Simulation summary

Q: What does DFT (PBE) give for Al4 As5 Ga1 (#44) (+0.5% uniaxial strain along [001])?
A: The elastic strain energy is 0.136 meV/atom and the uniaxial stress σ (positive in tension) is 0.376 GPa.

Task: estimate the DFT (PBEsol) result for Ca2 O6 Sn1 Ti1 (#25).
Answer: crystallographic density Dx 4.538 g/cm³, ⟨dNN⟩ 2.012 angstrom, unit cell dimension a 3.919 angstrom, length of lattice vector b 7.800 angstrom, length of lattice vector c 4.102 angstrom and mean distance between the calcium site and the 8 closest atoms 2.618 angstrom

Task: estimate the DFT (PBE) result for B1 La1 N1 Ni1 (#129) (+1.6% biaxial strain in the (110) plane).
Answer: electronic DOS in a window of about ±0.2 eV centered on the Fermi energy 0.445 states/eV per atom

Task: estimate the DFT (PBEsol) result for Ga1 In2 Sb3 (#44).
Answer: unit cell dimension a 4.521 angstrom, length of lattice vector b 13.54 angstrom, length of lattice vector c 6.374 angstrom, crystallographic density Dx 5.657 g/cm³, ⟨dNN⟩ 2.708 angstrom and shortest Ga–neighbor distance in the first coordination shell 2.648 angstrom